Ga2NbSc in Pmm2 by PBEsol => lattice constant a 2.901 Å, lattice constant b 4.576 Å, lattice constant c 5.345 Å, density 6.490 g/cm³, mean distance to the nearest neighbour 2.812 Å
Al3PAs2 in Imm2 by r2SCAN => density 3.288 g/cm³, mean distance to the nearest neighbour 2.401 Å, lattice constant a 3.965 Å, lattice constant b 11.89 Å, lattice constant c 5.606 Å, mean distance from the Al site to its 4 nearest neighbours 2.428 Å
Sn2SSe in P2_1/m by WC (remark: doubtful: it includes the strain energy of another functional's geometry) => energy relative to the Pmn21 order -0.019 meV/atom
alpha-MnTe in P63/mmc by PBE (remark: doubtful) => density of states within about 0.2 eV of the Fermi level 0.166 states/eV per atom
PtCoFe2 in Amm2, +3% [001] uniaxial strain by PBE => longest distance from Co to its first shell of neighbours 2.736 Å, mean transverse strain -1.050 %
SnZrS4 in P2/m, P = 2 GPa by LDA => volume 20.6 Å³ per atom
ZnCdMgO3 in P3m1, -2% equibiaxial strain in (11-20) by PBEsol => strain normal to the (11-20) plane 1.907 %
NbS2, ultrathin sheet by PBEsol => work function 6.12 eV